K2NiF4-type strontium orthotitanate, V_O× center; r²SCAN with the RPA's correction; energy of a vacancy of the most electronegative element with the RPA's correction: 5.58 eV